Computed values

compound, case, theory, remark, result
reaction Ir(EtCp)(cod)* → Ir(cyclo[C(CHCH3)CHCHCHCH])(cod)* + H* on Ir(111) precovered with 5.6 CO per nm², "1.61 nm² cell, cod: 1,5-cyclooctadiene", harmonic transition-state theory on rev-vdW-DF2, "this method missed its lab check on clean surfaces' barriers; the barrier may be too high, as the path starts above the reactants' lowest state; any barrier to entering the layer is left out; only an estimate, as no saddle converged; may be too fast, as any rise to the separated fragments isn't counted", "log10 of the probability of reaction per impinging gas molecule at 300 °C, provided the layer does not block it -1.7"
surface reaction MoF6_ads → MoF5_ads + F_ads on Mo(110) with 10.7 × 10¹⁴ cm⁻² of preadsorbed O, supercell area of 1.12 nm², harmonic transition-state theory on RPBE//rev-vdW-DF2, "the layer has a lower arrangement that the search missed; the layer rearranges into a higher form than its reference, and a lower one may exist; any barrier to entering the layer is left out", "log10 of the probability of reaction per impinging gas molecule at 300 °C, provided the layer does not block it -5.0"
the reaction MoO2Cl2* → MoO2Cl* + Cl* on Si-terminated tetragonal MoSi2(112) precovered with 6.5 CH3 per nm², 1.24 nm² cell, harmonic transition-state theory on optB88-vdW//rev-vdW-DF2, "the same calculation in rev-vdW-DF2 missed its lab check on clean surfaces' barriers; the layer has a lower arrangement that the search missed; the surface itself rearranges; the layer rearranges into a higher form than its reference, and a lower one may exist; may include a further rebuilding of the surface; may be too fast, as any rise to the separated fragments isn't counted", "log10 of the probability of reaction per impinging gas molecule at 300 °C, provided the layer does not block it 0.0"
the reaction SiH3Cl* → SiH3* + Cl* on Si-terminated TaSi2(10-12) precovered with 7.9 CH3O per nm², 1.53 nm² cell, harmonic transition-state theory on rev-vdW-DF2, "this method missed its lab check on clean surfaces' barriers; the layer has a lower arrangement that the search missed; the surface itself rearranges; the search may have missed a lower arrangement of the layer; may include a further rebuilding of the surface; any barrier to entering the layer is left out; no saddle, and the path may rise further", "log10 of the probability of reaction per impinging gas molecule at 300 °C, provided the layer does not block it -4.8"
the reaction Ru(acac)3* → Ru(CH3C(O)CHC(CH2)O)(acac)2* + H* on Ru(10-15) precovered with 5.9 CO per nm², "1.69 nm² cell, acac: acetylacetonate", harmonic transition-state theory on r2SCAN+rVV10//rev-vdW-DF2, "the same calculation in rev-vdW-DF2 missed its lab check on clean surfaces' barriers; any barrier to entering the layer is left out; may be too fast, as any rise to the separated fragments isn't counted", "log10 of the probability of reaction per impinging gas molecule at 300 °C, provided the layer does not block it 0.0"
"SiHCl3* → SiHCl2* + Cl* on Br-precovered, Si-terminated tetragonal WSi2(112) (6.4 Br/nm²)", supercell area of 1.24 nm², harmonic transition-state theory on rev-vdW-DF2, "this method missed its lab check on clean surfaces' barriers; the layer has a lower arrangement that the search missed; the barrier may be too high, as the path starts above the reactants' lowest state; the surface itself rearranges; the layer rearranges into a higher form than its reference, and a lower one may exist", "log10 of the probability of reaction per impinging gas molecule at 300 °C, provided the layer does not block it -19.0"
reaction RuCl2(CO)3* → RuCl(CO)3* + Cl* on Ru/Si-terminated CsCl-type RuSi(110) with 3.1 N(CH3)2 per nm² preadsorbed, supercell area of 0.97 nm², harmonic transition-state theory on rev-vdW-DF2, "this method missed its lab check on clean surfaces' barriers; the barrier may be too high, as the path starts above the reactants' lowest state; the surface itself rearranges; may be too fast, as any rise to the separated fragments isn't counted", "log10 of the probability of reaction per impinging gas molecule at 300 °C, provided the layer does not block it 0.0"
Co(CO)4* dissociation to Co(CO)3* and CO* on the Si-terminated CoSi2(111) surface at a precoverage of 5.4 Co nm⁻², supercell area of 1.12 nm², harmonic transition-state theory on r2SCAN+rVV10//rev-vdW-DF2, "the same calculation in rev-vdW-DF2 missed its lab check on clean surfaces' barriers; may include the slab's own magnetism; the program warned about an electronic state; no saddle, as the path falls straight to the products; may be too fast, as any rise to the separated fragments isn't counted", log10 of the reactive sticking probability at 300 °C 0.0